DFT results

TASK predicts that a C dangling bond (backed by three C, a C on a Si site of the top layer) with added SH near the interface of SiO2 on the polar faces of 4H-SiC (model 4) (1.1 Å into the 4H-SiC from interface 1, the Si face, (0001), of 4H-SiC against SiO2) (remark: one site in one model; one charge is only metastable; a lower structure may be missing; its depth differs with its charge; the same calculation in HSE06 missed its lab check) has a (+1/0) charge transition level above the VBM of 4H-SiC of -0.45 eV.